First-principles data

At the BEEF-vdW level, cubic Fe3Mg4Nb4Ni4Ru (space group P-43m) shows a formation energy of -0.05 eV/atom. At the BEEF-vdW level, orthorhombic Ni3SbSn2(110) (space group Cmcm) (d_slab = 17.7 Å) (remark: doubtful: it includes the strain energy of another functional's geometry) shows a surface energy of 1.15 J/m2.